DFT results

monoclinic IrNi3Si4 [Cc, no. 9] (+0.8% uniaxial strain along [001]) was studied in PBEsol, where its DOS within ~0.4 eV of E_F equals 0.259 states/eV per atom, its E(ε) − E(0) equals 0.486 meV/atom and its uniaxial tensile stress (negative in compression) equals 1.885 GPa.
trigonal Ga4SeS3 [P3m1, no. 156] (at 2 GPa) was studied in PBE+D3(BJ), where its lattice parameter a equals 3.594 Å, its c equals 15.06 Å, its calculated density equals 4.476 g cm⁻³, its avg. NN distance r_NN equals 2.358 Å, its shortest Ga nearest-neighbour distance equals 2.335 Å and its distance from gallium to the furthest atom in its first coordination sphere equals 2.427 Å.
Within PBE, rock-salt LuS is found to have a K_0 of 107 GPa.
hexagonal Pt6GeSi2 [P-62m, no. 189] was studied in TPSS, where its DOS within ~0.2 eV of E_F equals 0.204 states/eV per atom.
Within PBEsol, chalcopyrite CuBS2 is found to have a lowest ω_opt(Γ) (< 0 if imaginary) of 100.0 1/cm, a ⟨ε_∞⟩ of 8.553 and a directionally averaged long-wavelength refractive index of 2.925.
Within SCAN, orthorhombic TiNbO4 [Pmn2_1, no. 31] (remark: doubtful: it includes the strain energy of another functional's geometry) is found to have an E_form of -3.12 eV/atom.
Within r2SCAN, orthorhombic CsKMnO3 [Cmcm, no. 63] is found to have a magnetic moment of 0.00 μB per atom.
monoclinic HfS3 [P2_1/m, no. 11] (+4.5% biaxial strain in the (001) plane) was studied in PBE+D3(BJ) (remark: without LO-TO splitting), where its top zone-centre optical mode equals 518 1/cm. When unstrained HfS3 (P21/m) is measured, the highest zone-centre phonon is 524 cm⁻¹ (298 K, Ag mode, Raman).
Within r2SCAN, monoclinic SnSi2CGe2 [Cm, no. 8] is found to have a cell volume per atom of 18.9 Å3/atom.
A 2D sheet of TiBr3 (+0.75% uniaxial strain along a shortest lattice vector) was studied in PBEsol, where its DOS within ~0.2 eV of E_F equals 0.542 states/eV per atom, its spin polarisation in the vicinity of the Fermi level equals 99.84 %, its maximum atom-resolved spin moment equals 0.779 μ_B, its E(ε) − E(0) equals 0.232 meV/atom and its σ_2D (uniaxial, tensile positive) equals 0.212 N/m.
A 2D sheet of GeSb2S4 (+1.2% uniaxial strain in its plane, at right angles to a shortest lattice vector) was studied in rev-vdW-DF2, where its E(ε) − E(0) equals 0.664 meV/atom and its σ_2D (uniaxial, tensile positive) equals 0.958 N/m.
Within PBE0, orthorhombic Si2GeSn [Pmm2, no. 25] (+3% biaxial strain in the (001) plane) (remark: doubtful: the step to a band edge, which was taken from another method's bands, may not hold here) is found to have a calculated minimum direct band gap of 1.491 eV.
orthorhombic CoNi3Si8 [Pmmm, no. 47] (+1.2% uniaxial strain along [001]) was studied in PBEsol (remark: doubtful: the k-mesh, or the interpolation on it, may be too coarse), where its DOS within ~0.4 eV of E_F equals 0.197 states/eV per atom.
Within PET-MAD-S 1.6+D3(BJ) (machine-learned potential), orthorhombic CdZnF4 [Cmmm, no. 65] (at 12 GPa) is found to have a lowest ω_opt(Γ) (< 0 if imaginary) of -113.2 1/cm.
Within r2SCAN, tetragonal Na3PaF8 [I4/mmm, no. 139] (remark: without LO-TO splitting) is found to have a top zone-centre optical mode of 542 1/cm.
monoclinic Mg2TiSiO6 [Cm, no. 8] (on the lattice of Mg2SiGeO6) was studied in PBEsol, where its calculated minimum direct band gap equals 3.811 eV.